1. wurtz-kesterite ZnAg2SiS4, substitutional Se on the S site (Se_S) (site 2 of 4), substituted fraction x = 1/16: HSE06 calculated widest gap in the density of states around EF 2.886 eV, calculated highest occupied to lowest unoccupied eigenvalue gap 2.886 eV [measured: undoped ZnAg2SiS4 (monoclinic, Pc): band gap 3.28 eV (direct)]
2. Nb2LiKO6 (R3): HSE06+BSE binding energy of the first direct exciton 1.414 eV, first bright exciton energy EX 4.250 eV, refractive index at 589 nm including excitonic effects 2.046
3. Y5IrZn4 (P4/mmm), (110) surface, 7.4 Å film: LDA work function φ 3.1 eV
4. Sr5Ca2 (C2/m), (110) surface, 10.6 Å film: r²SCAN+D4 work function φ 2.6 eV
5. Ni2YSb2, (100) thin film, slab thickness of about 9 Å, indexed in the ordered cell, Ni atoms nearest the surface replaced with Cu: HSE06 DOS near EF (about ±0.2 eV) 0.396 states/eV per atom
6. Ta2Mo3 (R-3m): HSE06 (remark: doubtful: it includes the strain energy of another functional's geometry) heat of formation -0.2 eV atom⁻¹
7. GdNiPd3In (R3m): r²SCAN calculated energy gap 0.0 eV
8. ULi2S3 (C2/m): AM05+U largest single-site spin moment (m_max) 2.142 Bohr magnetons
9. AgScP2Se6 (P-31c), 2D sheet, 1-layer slab: HISS ionization potential (IP) 6.7 eV
10. SnSbAs2 (R3m), substitutional Pb on the Sb site (Pb_Sb), substituted fraction x = 1/7: optB86b-vdW (remark: doubtful: it includes the strain energy of another functional's geometry) substitutional energy 0.0 eV
11. HfFe2PbO6 (Amm2), substitutional H on the O site (H_O) (next to 1 Fe and 1 Hf), 5.56% H substitution: r²SCAN+rVV10 (remark: not the ground state; doubtful: it relaxed to a cell whose proportions differ from the given one's by over 8%) net spin magnetisation per cell 29 Bohr magnetons, largest single-site spin moment (m_max) 3.824 Bohr magnetons
12. AgRbO2 (Pmmm), neutral Ag self-interstitial (Ag_i), periodic cell with 32 atoms: r²SCAN+rVV10 net spin magnetisation per cell 0.990 Bohr magnetons, largest single-site spin moment (m_max) 0.084 Bohr magnetons